## rhombohedral Bi₄Pd₄Te₃Se in #146
SCAN results
remark: doubtful: it includes the strain energy of another functional's geometry
formation enthalpy: -0.3 eV atom⁻¹

## LaYO3 in R-3
WC results
formation enthalpy: -3.6 eV atom⁻¹

## trigonal PtSnS₂Te₂ in #156
r²SCAN-L results
remark: doubtful: it includes the strain energy of another functional's geometry
formation enthalpy: -0.4 eV atom⁻¹

## NbRhCuIn in F-43m
PET-OMat-S (machine-learned potential) results
formation enthalpy: -0.2 eV atom⁻¹

## tetragonal Sr₂Ba₂P₂O in #139
DFT-HSE06 results
remark: doubtful: it includes the strain energy of another functional's geometry
formation enthalpy: -1.7 eV atom⁻¹

## LaYO4 in Cm
DFT-r2SCAN results
formation enthalpy: -3.2 eV atom⁻¹

## tetragonal Zn₄SeSTe₂ in #82
SG4 results
formation enthalpy: -0.5 eV atom⁻¹

## trigonal CrNb₂Ba₃O₉ in #164
DFT-PBEsol results
formation enthalpy: -2.9 eV atom⁻¹

## rhombohedral Al₂Zn₃Se₆ in #146
MACE-MPA-0 (machine-learned potential) results
formation enthalpy: -0.8 eV atom⁻¹

## rhombohedral BiSbTe₃ in #160
rev-vdW-DF2 results
formation enthalpy: -0.2 eV atom⁻¹

## LiO2 in Pa-3
DFT-PBEsol results
formation enthalpy: -0.9 eV atom⁻¹

## orthorhombic Ni₂La₂SrBaO₈ in #38
DFT-PBEsol results
formation enthalpy: -2.4 eV atom⁻¹